transition-state theory on HSE06-D3(BJ)//r²SCAN+rVV10 gives the reaction SiH3Cl(g) → SiH2Cl* + H* (dissociative adsorption) at the two atoms of one dimer (bare Si and bare Si) on otherwise saturated Cl/Si(001)-(2×1) surface (in-plane supercell area of 2.36 nm²) (remark: r2SCAN+rVV10 missed its lab check on barriers) a log_10 r for barrier crossing from the gas phase (r in s⁻¹ per unoccupied site, p = 1 Torr, T = 800 °C) of 4.5, a log_10 r for barrier crossing from the gas phase (r in s⁻¹ per unoccupied site, p = 1 Torr, T = 1000 °C) of 4.2, a log_10 k(400 °C) for barrier crossing by the adsorbed reactant (k in s⁻¹) of 11.3, a log_10 k(600 °C) for barrier crossing by the adsorbed reactant (k in s⁻¹) of 11.6, a log_10 k(800 °C) for barrier crossing by the adsorbed reactant (k in s⁻¹) of 11.8 and a log_10 k(1000 °C) for barrier crossing by the adsorbed reactant (k in s⁻¹) of 11.9. transition-state theory on rev-vdW-DF2//r²SCAN+rVV10 gives the etch step (*O)2Si(CH3)2 + HF(g) → (*O)SiF(CH3)2 + *OH (HF breaking the Si-O back bond) on amorphous SiO2 with 4.1 Si-CH3 per nm² (at the Si that starts bonded to O at 1.64, O at 1.65, C at 1.84 and C at 1.85 Å, whose 1.65 Å bond breaks, 1.45 nm² cell) (remark: r2SCAN+rVV10 missed its lab check on barriers; may include the release of crowding strain; one patch of a glass that a learned potential made; one site of one small amorphous model) a common logarithm of the rate in s⁻¹ per empty site for crossing the barrier from the gas at 1 Torr and 25 °C of -11.9, a common logarithm of the rate in s⁻¹ per empty site for crossing the barrier from the gas at 1 Torr and 250 °C of -5.7, a common logarithm of the rate in s⁻¹ per empty site for crossing the barrier from the gas at 1 Torr and 600 °C of -2.4, a log10 of the forward rate constant (s⁻¹) at 25 °C, starting from the adsorbed reactant of -9.0, a log10 of the forward rate constant (s⁻¹) at 250 °C, starting from the adsorbed reactant of -0.2 and a log10 of the forward rate constant (s⁻¹) at 600 °C, starting from the adsorbed reactant of 4.5.